Within r2SCAN+rVV10, BaCuScTe3 (Cmcm) is found to have a distance to the next valence band of 0.05 eV.